Calculated properties

cubic GaNaCs2F6 (#225) by r2SCAN -> self-trapping energy EST of a hole 1.53 eV, self-trapped hole level depth 4.09 eV
orthorhombic Mn4As3Te (#65) by r2SCAN -> cell volume per atom 19.5 Å³ per atom
cubic Ti4As3 (#220), (611) facet by r2SCAN -> surface energy 1.35 J/m²
trigonal V2Mg6O9 (#162) by HSE06 -> cell volume per atom 9.7 Å³ per atom
monoclinic AlTiAg2 (#10) by r2SCAN -> formation energy from the elements -0.17 eV per atom
K2Ga7Sn (P-4m2) by r2SCAN+rVV10 -> formation energy from the elements -0.19 eV per atom
orthorhombic InLaSeS2 (#62) by r2SCAN+rVV10 -> G 19 GPa, Young modulus 53 GPa
rhombohedral CuF3 (#167) by r2SCAN -> bulk elastic modulus 49 GPa
BiNb2S4 (Pmc21), (100) surface by r2SCAN+rVV10 -> surface energy 0.40 J/m²
hexagonal Hf18C12Te5 (#189) by r2SCAN -> formation energy from the elements -0.95 eV per atom
orthorhombic Ir3Na2O9 (#63), (010) facet, slab: large by RPBE (remark: relaxed again to a b axis 6% longer than its try's) -> RPBE ΔE_ads(*O) 2.96 eV, ΔE_ads(OOH) at the RPBE level 3.80 eV, RPBE adsorption energy difference ΔE_O − ΔE_OOH -0.84 eV
tetragonal PdHf2N (#129), (001) facet by r2SCAN -> surface energy 1.89 J/m²
La11Se8S8 (C2) by r2SCAN -> magnetic moment per atom 0.00 μB/atom
hexagonal Pb3Mg3Y2 (#193) by r2SCAN -> cell volume per atom 28.0 Å³ per atom
Na3CdSbO5 (P-1), (12-2) surface by r2SCAN -> ionization energy 4.96 eV
monoclinic NbHf5C6 (#12) by r2SCAN -> formation energy from the elements -1.03 eV per atom